DFT results

According to PBE+D3(BJ), monoclinic S2 Te2 W1 Zr1 (Pm) (keeping the WMoS2Te2 lattice) has an average DOS within approximately ±0.4 eV of the Fermi level of 0.327 states/eV per atom. At the PW91 level, tetragonal Fe2 Pd1 Pt1 (P4/mmm) (spins antiparallel between neighbouring (110) planes) shows an average DOS within approximately ±0.4 eV of the Fermi level of 0.995 states/eV per atom and a largest local spin magnetic moment μ_spin of 2.869 μB. According to PBEsol, hexagonal Au1 Cu3 Sn4 (P-6m2) (sheared by +3.6% between the [1-100] and [0001] axes) has an average DOS within approximately ±0.4 eV of the Fermi level of 0.342 states/eV per atom, an E(ε) − E(0) of 3.644 meV atom⁻¹ and a tangential stress of 1.711 GPa. According to PBE, orthorhombic Mo1 Pt2 Si3 (Pmc21) has an average DOS within approximately ±0.4 eV of the Fermi level of 0.206 states/eV per atom. According to PBE, orthorhombic Al6 Re1 (Cmcm) (+0.8% [100] uniaxial strain) has an average DOS within approximately ±0.4 eV of the Fermi level of 0.245 states/eV per atom. At the r2SCAN+rVV10 level, hexagonal Mo2 Se8 V1 W1 (P-6m2) (+1% (0001) biaxial strain) shows an average DOS within approximately ±0.4 eV of the Fermi level of 0.117 states/eV per atom, a near-E_F spin polarization of -19.01 % and a largest local spin magnetic moment μ_spin of 1.096 μB. At the PBEsol level, PdCoSi4 (R-3m) (at 16 GPa) shows an average DOS within approximately ±0.4 eV of the Fermi level of 0.191 states/eV per atom. According to PBE, orthorhombic Mg2 Sc1 V1 (Pmmm) (spins antiparallel between neighbouring (010) planes) has an average DOS within approximately ±0.4 eV of the Fermi level of 0.889 states/eV per atom, a largest local spin magnetic moment μ_spin of 2.505 μB and a ΔE with respect to the FM-initialized state of -93.11 meV per V atom. At the PBEsol level, tetragonal Hg1 Pb2 Sn1 Te4 (P4mm) (remark: doubtful) shows an average DOS within approximately ±0.4 eV of the Fermi level of 0.250 states/eV per atom. According to PBEsol, tetragonal Fe2 Mn1 Ni9 (P4/mmm) (+2.25% (001) biaxial strain) has an average DOS within approximately ±0.4 eV of the Fermi level of 0.858 states/eV per atom, a near-E_F spin polarization of -36.12 %, a largest local spin magnetic moment μ_spin of 3.271 μB, an E(ε) − E(0) of 8.369 meV atom⁻¹ and a mean in-plane stress σ_∥ (positive = tensile) of 5.356 GPa. According to PBEsol, tetragonal Ba3 Nb2 O9 Zr1 (P4/mmm) (keeping the Ba3ZrTi2O9 lattice) has an average DOS within approximately ±0.4 eV of the Fermi level of 0.168 states/eV per atom. At the PBEsol level, RuCo2NiSi8 (P2/m) (+0.5% biaxial strain in the (001) plane) (remark: doubtful: the average over energy may be far from the value at the Fermi level itself, and can even change the other way) shows an average DOS within approximately ±0.4 eV of the Fermi level of 0.341 states/eV per atom. According to PBEsol, WSiC2 (Cm) (-0.8% biaxial strain in the (001) plane) has an average DOS within approximately ±0.4 eV of the Fermi level of 0.334 states/eV per atom, an E(ε) − E(0) of 2.629 meV atom⁻¹ and a mean in-plane stress σ_∥ (positive = tensile) of -4.022 GPa. According to PBEsol, Ta2MoC3 (C2/m) (+1.5% uniaxial strain along [001], other dimensions held) has an average DOS within approximately ±0.4 eV of the Fermi level of 0.404 states/eV per atom, an E(ε) − E(0) of 4.479 meV atom⁻¹ and a uniaxial stress (+ tensile, − compressive) of 8.868 GPa. According to LDA, orthorhombic Au1 Cu3 O8 (Amm2) (remark: doubtful: it relaxed to a cell whose proportions differ from the given one's by over 8%) has an average DOS within approximately ±0.4 eV of the Fermi level of 0.654 states/eV per atom. At the rSCAN level, NbMoN2 (P-6) shows an average DOS within approximately ±0.4 eV of the Fermi level of 0.495 states/eV per atom.